Computed values

r2SCAN+rVV10, against HSE06's band edges predicts that Sb incorporated on the Te sublattice in defect chalcopyrite HgIn₂Te₄ (I4̄, tetragonal) has a defect's deepest level, from the nearer band edge of 0.33 eV, a defect's donor level, below the conduction-band bottom of 1.21 eV and a dopant acceptor level above the valence-band top of 0.33 eV.